First-principles data

formula, space group, functional, density of states N(E) averaged over approximately E_F ± 0.4 eV [states/eV per atom]
hexagonal YScB₄, P6/mmm, HSE, 0.236